Calculated properties

polar o-phase (Pca21) Hf0.5Zr0.5O2 (111) film with 8 layers of metal ions and vacuum on both sides, polar c axis, layer-by-layer Hf/Zr ordering, OH⁻ and H⁺ adsorbed on the positive and negative faces respectively, each at 1 per 45 Å² by one-shot HSE06 on r²SCAN+rVV10 orbitals and geometries (remark: not checked against measurements; sensitive to the arrangement of H) => Δ(E_vac − E_VBM) relative to the bare film (bulk VBM, mean of the two faces) -0.61 eV
unsupported (110) nanosheet comprising 6 cationic layers of t-ZrO2 (P42/nmc), orientation given for a 3.6 × 3.6 × 5.2 Å bulk cell, each surface carrying 2 adsorbed NH3 per 26 Å² by one-shot HSE06 on r²SCAN+rVV10 orbitals and geometries (remark: not checked against measurements; it may have no barrier to the lower form; sensitive to the arrangement of H; only metastable) => Δ(E_vac − E_VBM) relative to the bare film (bulk VBM, mean of the two faces) -2.62 eV
unsupported (110) nanosheet comprising 6 cationic layers of t-HfO2 (P42/nmc), indexed with a = 3.6 Å, b = 3.6 Å, c = 5.2 Å, 2 × (O → NH) per 26 Å² on each surface by one-shot HSE06 on r²SCAN+rVV10 orbitals and geometries (remark: not checked against measurements; it may have no barrier to the lower form; the bare film was held to its symmetry; sensitive to the arrangement of H; only metastable) => Δ(E_vac − E_VBM) relative to the bare film (bulk VBM, mean of the two faces) -1.75 eV
a free-standing (101) film of 4 cation layers cut from anatase (I41/amd) TiO2, 2×1 cell, with 1 NH3 taken up on each face per 39 Å² cell by one-shot HSE06 on r²SCAN+rVV10 orbitals and geometries (remark: not checked against measurements; sensitive to the arrangement of H) => Δ(E_vac − E_VBM) relative to the bare film (bulk VBM, mean of the two faces) -1.97 eV
substrate-free alpha-Al2O3 film (R-3c corundum) with (11-20) orientation and 6 layers of cations, orientation given for a 4.8 × 4.8 × 13.0 Å bulk cell, each surface carrying 5 adsorbed H2O per 36 Å² by one-shot HSE06 on r²SCAN+rVV10 orbitals and geometries (remark: not checked against measurements; some molecules are loosely bound and turn easily; sensitive to the arrangement of H) => Δ(E_vac − E_VBM) relative to the bare film (bulk VBM, mean of the two faces) -1.51 eV